crystal  space group  system  method  remark  result
MnPt12In3  P4/mmm, no. 123  Mg(In) defect (site 1 of 2), on 1 of 6 sublattice sites  r²SCAN  -  density of states within about 0.4 eV of the Fermi level 0.680 states/eV per atom; spin polarisation near the Fermi level 8.17 %; net spin moment of the cell 8.83 μB; largest spin moment on one atom 4.131 μB
Hf5Ru4Ni(110) surface  P4/mmm, no. 123  t_film = 6.8 Å  HSE06  doubtful: it includes the strain energy of another functional's geometry  surface energy 2.37 J/m2
CaFAt  P4/nmm, no. 129  -  PET-MAD-S 1.6+D3(BJ) (machine-learned potential)  -  bulk modulus 21 GPa
TiIrGa5  P4/mmm, no. 123  Si(Ga) defect (11-fold site), 10% Si doping  r2SCAN+D3(BJ)-ATM+SOC  -  density of states within about 0.4 eV of the Fermi level 0.405 states/eV per atom